Task: estimate the DFT-HSE06 result for Co_Hf in monoclinic hafnium oxide (charge -2, spin 3/2, about C1 symmetry, nucleus: Co with 6 O at 2.06 to 2.29 Å, part of the defect and with the most spin).
Answer: integrated spin magnetization in the atom's Voronoi volume 2.767 electrons, atomic s spin population ρs (PAW sphere) 0.007 electrons, p-projected spin magnetization within the atom's PAW sphere 0.011 electrons and d-projected spin magnetization within the atom's PAW sphere 2.736 electrons

Q: What does DFT-HSE06 give for the Sb_Si–V_Si pair in silicon (charge 0, spin 1/2, about Cs symmetry, nucleus: Si with 4 Si at 2.35 to 2.36 Å, 3.83 Å from the atom with the most spin, mean of 2 alike) (remark: the ground state is unsure)?
A: The integrated spin magnetization in the atom's Voronoi volume is 0.035 electrons, the atomic s spin population ρs (PAW sphere) is 0.003 electrons, the p-projected spin magnetization within the atom's PAW sphere is 0.013 electrons and the d-projected spin magnetization within the atom's PAW sphere is 0.001 electrons.

Task: estimate the PBEsol on HSE06 geometries result for the Sn_Si–V_O pair in α-quartz silica (P3_221) (charge +1, spin 1/2, about C1 symmetry, nucleus: Si with 4 O at 1.58 to 1.81 Å, part of the defect, 4.13 Å from the atom with the most spin) (remark: this charge is never the stable one).
Answer: integrated spin magnetization in the atom's Voronoi volume 0.002 electrons

Task: estimate the DD-PBE0 on HSE06 geometries result for V_C in 4H-silicon carbide (P6_3mc) (4H polytype, charge +1, spin 1/2, on the quasi-cubic site of C, about Cs symmetry, nucleus: Si with 4 C at 1.88 to 1.89 Å, 5.1 Å from the atom with the most spin).
Answer: integrated spin magnetization in the atom's Voronoi volume 0.006 electrons

Q: What does DFT-HSE06 give for Ta_i in beta-silicon nitride (charge +3, spin 1, about S6 symmetry, nucleus: Si with 4 N at 1.72 to 1.75 Å, 4.55 Å from the atom with the most spin, mean of 6 alike)?
A: The integrated spin magnetization in the atom's Voronoi volume is 0.001 electrons.